Task: estimate the RPBE ΔSCF on r²SCAN+rVV10 geometries result for a surface Ru atom (bonded to 6 Al and 4 Ru, and to O of the adsorbate; level with the adsorbate-free surface's top heavy atom) beside intact adsorbed MoOCl4 on bare RuAl(110) (coverage 1.00 per nm²) (remark: its lab check passed, but had no case like this; at best metastable, as a reacted form is lower).
Answer: ΔBE(Ru 3d5/2) vs. the substrate peak -0.15 eV